crystal, symmetry, theory, energy of formation [eV/atom]
Ni6AlBi, Pmm2, PET-OMat-S (machine-learned potential), -0.1